Simulation summary

| Crystal | Space group | Case | Theory | Remark | Result |
|---|---|---|---|---|---|
| Rh3Al2S | I4/mmm | - | r2SCAN meta-GGA | - | density 7.15 g/cm^3; formation energy with respect to competing phases 160 meV atom⁻¹; E_coh 5.22 eV per atom; density of states at the Fermi level 0.25 per eV per atom |
| perovskite BaZrS3 | Pnma | - | r²SCAN+rVV10 | - | V/N 24.9 Å3/atom |
| V3O7 | P21/c | - | r²SCAN+D4 | - | bulk modulus B0 18 GPa |
| LiCr4N5 | P-1 | (-131) surface, slab: large | RPBE | - | RPBE adsorption energy of H -0.54 eV; RPBE adsorption energy of Cl -0.49 eV; RPBE adsorption energy of H relative to that of Cl -0.04 eV |
| ZnIn10Al8SiP20 | P1 | - | r²SCAN+rVV10 | - | density 3.82 g/cm^3; formation energy with respect to competing phases 10 meV atom⁻¹; E_coh 3.85 eV per atom |
| CaY2O4 | Fd-3m | - | r²SCANh | - | computed Eg (direct) 5.77 eV; density 4.25 g/cm^3; formation energy with respect to competing phases 58 meV atom⁻¹ |
| CsTb3Ni2Cu6Si6As2 | P-4m2 | - | r2SCAN meta-GGA | - | modulus of rigidity (G) 48 GPa; Young's modulus of elasticity 120 GPa |
| Ge10Se17F6 | C2 | - | r²SCAN+rVV10 | - | bulk modulus B0 17 GPa |
| HfZr3O8 | P-42m | interstitial Li | the study of a defect (r²SCAN, against HSE06's band edges) | - | defect formation energy for a midgap Fermi level, minimized over the allowed atomic chemical potentials -0.23 eV; Li_i formation energy (EF at midgap, elemental Li reference) -0.84 eV |
| Ruddlesden-Popper Ba2PbO4 | - | start: r²SCAN | G₀W₀@r²SCAN | - | minimum direct G0W0 band gap (r2SCAN starting point) 3.28 eV; minimum direct gap minus fundamental gap from G0W0 on top of r2SCAN 0.60 eV |
| LiCd2InTe4 | I-4 | - | HSE06+D3 | - | formation energy from the elements -0.59 eV per atom |
| Sr5CuIn2 | Ima2 | (211) facet | r2SCAN meta-GGA | on the first side of (211), N next to Sr, H to Cu and Sr | dissociation barrier of adsorbed NH3 (r2SCAN) 0.73 eV; energy of the NH3 dissociation transition state with the r2SCAN functional -0.03 eV; r2SCAN dissociative adsorption energy of NH3 (adjacent fragments) -1.96 eV |
| Mg9Sb2AsN3 | Cmmm | - | evGW0 from r²SCAN | - | Eg^dir (evGW₀) 2.07 eV |
| Lu2ZnSe4 | Fd-3m | - | r2SCAN meta-GGA | - | V/N 25.6 Å3/atom |
| CsRb(SH)(SeH) | P21 | - | r²SCAN+rVV10 | - | computed Eg (direct) 3.46 eV |
| Ni3Al2Si3 | Pmmn | (001) facet | RPA, on RPBE's structures | - | ΔE_ads of CO at the RPA level -1.25 eV |
| ZnNi3O4 | I4/mmm | - | HSE06 hybrid DFT | - | net spin moment 0.00 μ_B/atom |
| Bi14Mo5O36 | C2 | - | HSE06 hybrid DFT | - | computed energy band gap 3.80 eV |
| Na3C2As | P-3m1 | - | r2SCAN meta-GGA | - | V/N 19.3 Å3/atom |
| Cs2Rh2Cu4As5 | I4/mmm | - | r2SCAN meta-GGA | - | bulk modulus B0 48 GPa |
| Al2SnSi2O8 | P-3 | - | r2SCAN meta-GGA | - | V/N 13.6 Å3/atom |
| Zr2In2Si3Te | Cmcm | - | r²SCAN+rVV10 | - | V/N 20.8 Å3/atom |
| Ta2Co5Rh | P4/mmm | - | r2SCAN meta-GGA | - | density 12.73 g/cm^3; formation energy with respect to competing phases 33 meV atom⁻¹; E_coh 5.79 eV per atom; density of states at the Fermi level 0.62 per eV per atom |
| SrCaEr6Ir14Si14 | P4mm | - | r2SCAN meta-GGA | - | modulus of rigidity (G) 103 GPa; Young's modulus of elasticity 255 GPa |